According to r²SCAN, Sn5Ag6Ca3 (Immm, no. 71) has a nearest-neighbour Ag–Sn distance of 2.77 angstrom and a nearest-neighbour Ca–Ag distance of 3.28 angstrom.
At the r2SCAN+rVV10 level, SrCuInSe3 (P21/m) shows a single-crystal elastic constant C11 of 65.2 GPa, a single-crystal elastic constant C12 of 31.7 GPa, a single-crystal elastic constant C13 of 39.5 GPa, a single-crystal elastic constant C22 of 103 GPa, a single-crystal elastic constant C23 of 32.7 GPa and a single-crystal elastic constant C33 of 94.7 GPa.
At the r²SCAN level, Tb(HCO2)3 (R3m, no. 160) shows an in-plane (ab) hole effective mass of 36 m_0 and an effective hole mass along the crystallographic c axis of 0.72 m_0.
At the r²SCAN level, Ru2Mo3N (P4132, no. 213) shows an absorption cross section per unit volume of a small sphere in water from 400 to 700 nm of 7.9 μm²/μm³ and an absorption cross section per unit volume of a small sphere in water from 700 to 1350 nm of 2.6 μm²/μm³.
According to r²SCAN, VMoC (P3m1) has a V 3d partial density of states at the Fermi level per eV per V atom of 0.77, a Mo 4d partial density of states at the Fermi level per eV per Mo atom of 0.57 and a C 2p partial density of states at the Fermi level per eV per C atom of 0.049.
According to r²SCAN, Ti2VB4 (Immm) has a ⟨V_Bader⟩(Ti) of 9.5 Å3, a ⟨V_Bader⟩(V) of 8.5 Å3 and a ⟨V_Bader⟩(B) of 9.3 Å3.
At the r2SCAN+rVV10 level, C26H32Cl2MnN4O2 (P-1, no. 2) shows a ⟨V_Bader⟩(N) of 13.8 Å3, a ⟨V_Bader⟩(H) of 5.2 Å3, a ⟨V_Bader⟩(Mn) of 10.7 Å3, a ⟨V_Bader⟩(C) of 10.2 Å3, a ⟨V_Bader⟩(O) of 17.1 Å3 and a ⟨V_Bader⟩(Cl) of 35.1 Å3.
At the r²SCAN level, Pt9AuAl2 (P4/mmm) shows an unscreened Drude plasma frequency ħω_p of 4.75 eV, a smallest principal Drude plasma energy ħω_p of 3.35 eV, a Q_LSP (−ε′/ε″) at 633 nm of 0.23, a percentage of solar radiation absorbed by an opaque slab of 32 %, a luminous transmittance T_lum for a 10 nm thin film of 15 % and a width of the hyperbolic frequency range of 0.00 eV.
At the r2SCAN+rVV10 level, AgBr3 (R-3m) shows a dNN(Br–Br) of 2.57 angstrom and a nearest-neighbour Ag–Br distance of 2.82 angstrom.
At the r2SCAN+rVV10 level, C8H18N10S2 (P-1, no. 2) shows a hole eff. mass (12° from bc-plane normal) of 8.9 m_0 and an effective mass of holes at 13° to the b-axis of 31 m_0.
At the r2SCAN+SOC level, ordered Ba0.375Sr0.625TiO3 (P4/mmm, no. 123) shows a valence-band spin splitting Δv of 0.00 meV, a VB spin-splitting coefficient α of 0.00 eV Å, a conduction band spin-splitting energy of 0.00 meV and a conduction-band spin-splitting constant α of 0.00 eV Å.
According to r²SCAN, Zn7PdSr2 (P-4m2, no. 115) has an absorption cross section per unit volume of a small sphere in water from 400 to 700 nm of 25 μm²/μm³ and an absorption cross section per unit volume of a small sphere in water from 700 to 1350 nm of 3.2 μm²/μm³.
According to r²SCAN, Au3RhBa8 (C222, no. 21) has a ⟨V_Bader⟩(Ba) of 47.8 Å3, a ⟨V_Bader⟩(Rh) of 42.5 Å3 and a ⟨V_Bader⟩(Au) of 50.7 Å3.
At the r²SCAN level, Al4Cu2Zr3 (C2/m, no. 12) shows a mean imaginary part of the interband dielectric function from 800 to 2500 nm of 27.
According to r2SCAN shifted to the HSE06 gap, Pm3CsF10 (Fm-3m, no. 225) (remark: 4f levels left out) has a long-wavelength limit of the optical refractive index n∞ of 1.55, an optical permittivity ε_opt of 2.40, a refractive index at a wavelength of 589 nm of 1.56, a νd of 94, a direct absorption edge (α = 1 μm⁻¹) of 9.26 eV and a calculated absorption onset relative to the band gap of 0.13 eV.
At the r²SCAN level, Sn2AuAg (R3m, no. 160) shows a width of the hyperbolic frequency range of 0.00 eV and a mean imaginary part of the interband dielectric function from 800 to 2500 nm of 49.
At the r²SCAN level, CuPtCa2 (Amm2, no. 38) shows a 5d orbital population per Pt atom (occupied states) of 9.5, a Pt 5d-band center vs. EF (occupied states) of -3.02 eV, a 3d orbital population per Cu atom (occupied states) of 9.8 and a Cu 3d-band center vs. EF (occupied states) of -2.91 eV.
At the r2SCAN+U level, chrysoberyl-type Cr2BeO4 shows an effective electron mass in the c direction of 2.1 m_0 and a conduction-band effective mass along b of 3.3 m_0.
At the r2SCAN+rVV10 level, MoAg2O2F4 (C2/m, no. 12) shows an effective hole mass 21° away from the [101] direction of 0.76 m_0, an effective hole mass parallel to b of 1.6 m_0 and an effective hole mass 18° away from the [10−1] direction of 43 m_0.
At the r2SCAN+rVV10 level, C4H8Cl2NpO3 (C2/c, no. 15) shows a single-crystal elastic constant C44 of 6.4 GPa, a single-crystal elastic constant C55 of 10.0 GPa, a single-crystal elastic constant C66 of 4.5 GPa, a single-crystal elastic constant C15 of -2.1 GPa, a single-crystal elastic constant C25 of -3.3 GPa and a single-crystal elastic constant C35 of -7.0 GPa.
According to r²SCAN, LiOsO3 (R-3c) has a 5d orbital population per Os atom (occupied states) of 5.3, a centroid of the occupied Os 5d PDOS (E_VBM = 0) of -4.57 eV, a 2p orbital population per O atom (occupied states) of 5.0 and a centroid of the occupied O 2p PDOS (E_VBM = 0) of -4.48 eV.
According to r²SCAN, GaAgHf (P-6m2, no. 187) has an average Hf Bader charge of 1.35 e, an average Ag Bader charge of -0.86 e and an average Ga Bader charge of -0.50 e.
According to r2SCAN+rVV10, C13H13BrN2O5 (P21, no. 4) has a ΔHf of -0.2 eV/atom.
At the r2SCAN+rVV10 level, NpU2Tl3Se6 (C2/m, no. 12) shows an average Tl Bader charge of 0.55 e, an average U Bader charge of 1.81 e, an average Np Bader charge of 1.74 e and an average Se Bader charge of -1.17 e.